Computed values

Task: estimate the DFT (PBE) result for Bi3AsO7 (P-1) (+0.5% biaxial strain in the (001) plane).
Answer: maximum first-shell bond length around arsenic 1.986 Å and strain perpendicular to the (001) plane -0.301 %